DFT results

Task: estimate the rev-vdW-DF2//r2SCAN+rVV10 result for the reaction O-H* + SiMe3(NHSiMe3) + H2O → O-SiMe3* + SiMe3(NH2) + H2O (first ligand exchange) on α-cristobalite SiO2(101) slab with 4.9 single Si–OH groups per square nanometer of surface (slab area 1.63 nm² per cell) (remark: r2SCAN+rVV10 missed its lab check on barriers; a lower path may exist).
Answer: activation barrier (from the adsorbed state) 0.97 eV, transition-state energy (relative to the separated reactants) -0.53 eV, reverse barrier (from the adsorbed products) 1.69 eV and overall barrier (largest rise from any state to a later one, desorption included) 1.50 eV